{"compound": "NbRhCoGa", "space_group": "I-4m2", "system": "neutral Co-on-Nb antisite, 32-atom cell, from the pure elements", "method": "HSE06", "remark": "doubtful: it includes the strain energy of another functional's geometry", "defect formation enthalpy ΔH_f [eV]": 2.47}
{"compound": "Sc6Ir5Pt", "space_group": "Cmmm", "system": "(010) surface, 19.9 Å film", "method": "HISS", "calculated E_gap [eV]": 0.00}
{"compound": "MgSn5Te6", "space_group": "C2/m, No. 12", "system": "(010) face, thickness t = 6.6 Å", "method": "r2SCAN", "⟨d_NN⟩ [Å]": 3.045, "extent of the slab's atomic coordinates along the surface normal [Å]": 4.280, "minimum interatomic distance [Å]": 2.979}
{"compound": "CaInN", "system": "(100)-oriented film, ~11 Å thick, indexed on the ordered crystal's axes, outermost In replaced by Tl", "method": "PBEsol", "density of states within about 0.2 eV of the Fermi energy [states/eV per atom]": 0.189}
{"compound": "Zr3PtNi2Zn3", "space_group": "P-62m, No. 189", "method": "SevenNet-0 (machine-learned potential)", "lowest zone-centre optic mode frequency (negative when imaginary) [cm-1]": 73.29}
{"compound": "Sc3PTe", "space_group": "P2_1/m, No. 11", "method": "PET-MAD-S 1.6 (machine-learned potential)", "lowest zone-centre optic mode frequency (negative when imaginary) [cm-1]": 83.62}
{"compound": "Fr2LuAgBr6", "space_group": "I4/mmm", "system": "Cl substituting for Br, 1 in 18", "method": "r2SCAN", "substitution energy [eV]": -0.38}
{"compound": "MgZnV2O6", "space_group": "Amm2, No. 38", "method": "PBEsol", "K_0 [GPa]": 124}
{"compound": "Ba3Au2Ge4", "space_group": "C2/m", "system": "neutral Ge-on-Au antisite, 27-atom cell, from the pure elements", "method": "LDA", "remark": "doubtful: it includes the strain energy of another functional's geometry", "defect formation enthalpy ΔH_f [eV]": 0.19}
{"compound": "stannite Cu2ZnSiTe4", "system": "As_Zn defect, 1-in-4 replacement", "method": "HSE06", "calculated E_LUMO − E_HOMO [eV]": 0.000}
{"compound": "PdAgO2", "space_group": "P2/m, No. 10", "method": "r2SCAN", "Hill-averaged shear modulus G_H [GPa]": 35.11, "VRH Young's modulus [GPa]": 96.95, "isotropic Poisson ratio (VRH)": 0.381, "aggregate compressional wave velocity V_P [km/s]": 4.854, "transverse sound velocity v_t of the polycrystalline aggregate [km/s]": 2.131, "elastic Debye temperature θ_D [K]": 302.9}
{"compound": "TiVNi2Si3Ge", "space_group": "C2/m", "method": "r2SCAN", "average distance between Si and its 12 nearest neighbours [Å]": 2.614, "average distance between Ge and its 12 nearest neighbours [Å]": 2.614}
{"compound": "CsK2Br3", "space_group": "Immm", "system": "(010) surface, 3.4 Å film", "method": "HSE06", "calculated E_gap [eV]": 5.21}
{"compound": "ZrTi3V8", "space_group": "P3m1, No. 156", "method": "AM05", "density of states within about 0.4 eV of the Fermi energy [states/eV per atom]": 1.802}
{"compound": "Cd6SO5", "space_group": "R3", "method": "HSE06", "energy relative to the composition-weighted average of CdO and CdS in their P63mc forms [meV atom⁻¹]": 29.54}
{"compound": "InAl4P2As3", "space_group": "Cm, No. 8", "system": "v_As[0] defect (site 3 of 3), 30-atom supercell", "method": "TASK", "calculated E_LUMO − E_HOMO [eV]": 0.083}